Calculated properties

formula; case; functional; remark; result
clean TiN(100); "reaction [C4H9S]* + Ru(cymene)(chd) → [C4H9S]Ru(cymene)* + chd (Ru(cymene)(chd) = (1,3-cyclohexadiene)(p-cymene)ruthenium) at a full inhibitor layer of butanethiol (bound by BuSH → C4H9S* + ½ H2; 5.6 per nm²), less one molecule per cell,, 1.78 nm² cell, gas at 10 Pa"; transition-state theory on rev-vdW-DF2//r2SCAN+rVV10; "not checked against measurements; from a constrained structure, not a true saddle; its electronic state is in doubt; the reference layer relaxed to a lower form; with estimated vibrations"; "Arrhenius activation energy of the reaction from the adsorbed state at 250 °C 4.51 eV; log10 of the surface reaction rate constant relative to the adsorbed state, k in s⁻¹, T = 250 °C -30.9; log10 of the fraction of impinging molecules that react at 250 °C -45.0"
bare Ru(0001) surface; "reaction NiCp2 → C10H9Ni* + H* (by C-H scission; NiCp2 = bis(cyclopentadienyl)nickel) at a full inhibitor layer of (dimethylamino)trimethylsilane (bound by SiMe3(NMe2) → SiC5H14N* + ½ H2; 1.9 per nm²), 1.57 nm² cell, gas at 10 Pa"; transition-state theory on r2SCAN+rVV10; "not checked against measurements; from a constrained structure, not a true saddle; the inhibitors move aside, over an unknown barrier; the top may be a constrained point on the way into the layer; with estimated vibrations"; "Arrhenius activation energy of the reaction from the adsorbed state at 250 °C 0.77 eV; log10 A (s⁻¹), reaction from the adsorbed state, 250 °C 12.1; log10 of the surface reaction rate constant relative to the adsorbed state, k in s⁻¹, T = 250 °C 4.7; log10 of the reverse rate constant in s⁻¹ at 250 °C 0.8; log10 of the fraction of impinging molecules that react at 250 °C -8.1"
wz-CoO(0001) with 5.7 bridging OH nm⁻², as a model of the native oxide on cobalt; "reaction O-[C3H9Si]* + HfCl4 → O-HfCl3* + [C3H9Si]Cl at a full inhibitor layer of (dimethylamino)trimethylsilane (bound by SiMe3(NMe2) + H* → SiC3H9* + C2H7N; 2.8 per nm²), 1.40 nm² cell, gas at 10 Pa"; transition-state theory on optB88-vdW//r2SCAN+rVV10; "not checked against measurements; this method nearly closes the oxide's gap; with estimated vibrations"; "Arrhenius activation energy of the reaction from the adsorbed state at 250 °C 1.35 eV; log10 of the surface reaction rate constant relative to the adsorbed state, k in s⁻¹, T = 250 °C -2.9; log10 of the fraction of impinging molecules that react at 250 °C -16.2"
hydroxylated monoclinic HfO2(-111), with 2.3 terminal OH and 2.3 bridging OH per nm²; "reaction Ru(tmm)(CO)3 → RuC7H6O3* (in which the surface's O-H bond parts; Ru(tmm)(CO)3 = tricarbonyl(trimethylenemethane)ruthenium), 1.31 nm² cell, gas at 10 Pa"; transition-state theory on r2SCAN+rVV10; this method missed its lab check on sticking probabilities; "Arrhenius activation energy of the reaction from the adsorbed state at 250 °C 0.62 eV; log10 A (s⁻¹), reaction from the adsorbed state, 250 °C 11.7; log10 of the surface reaction rate constant relative to the adsorbed state, k in s⁻¹, T = 250 °C 5.6; log10 of the reverse rate constant in s⁻¹ at 250 °C 6.0; log₁₀ of the forward reaction rate per surface site (s⁻¹) at 250 °C, back reaction ignored 0.2"